Calculated properties

Within LDA, SnPtS2Se2 [Pm, No. 6] is found to have a m_e* of 0.42 m0.

As measured, Al2O3 (phase not stated) has an electron affinity of 1.92 eV. The (11-20) surface of Al2O3 [R-3] (7.2 Å film) was studied in PBE, where its electron affinity equals 3.77 eV.